First-principles data

crystal & symmetry & theory & result \\
\hline
YbBr$_2$ (ytterbium(II) bromide) & Pnnm & r2SCAN+rVV10 shifted to the HSE06 gap & lowest photon energy with direct absorption coefficient α$_{dir}$ ≥ 1 μm⁻¹ 3.24 eV; theoretical absorption onset energy minus bandgap 0.06 eV; lowest photon energy with direct absorption coefficient α$_{dir}$ ≥ 10 μm⁻¹ 3.69 eV; direct-transition absorption coefficient α(589 nm) 0.00 per μm; ideal solar cell efficiency for a 0.5 μm thick absorber with direct absorption only 2.6 % \\
TlCuHfS$_3$ & Cmcm & r2SCAN & electric field gradient V$_{zz}$ at Hf 7.43 ×10²¹ V/m²; asymmetry parameter of the electric field gradient at Hf 0.07; unsigned quadrupole coupling constant (QCC) of Hf 606 MHz; highest zero-field quadrupole resonance frequency of the Hf nuclei 130 MHz \\